YErNi<sub>6</sub>Si<sub>4</sub> (yttrium erbium nickel silicide) in P6/mmm, hexagonal by HSE06 (remark: not the ground state; doubtful: the cells may be in different spin or electronic states, so their differences needn't come from the stated change) → DOS within ~0.4 eV of E<sub>F</sub> 0.504 states/eV per atom, energy relative to the composition-weighted average of YNi<sub>3</sub>Si<sub>2</sub> and ErNi<sub>3</sub>Si<sub>2</sub> in their P6/mmm forms -11.43 meV/atom
Ca-Pd-In compound Ca<sub>2</sub>PdIn in P4/mmm, tetragonal, substitutional Hg impurity at the In site (HgIn), sublattice concentration 1/8 by HSEsol → DOS within ~0.4 eV of E<sub>F</sub> 0.406 states/eV per atom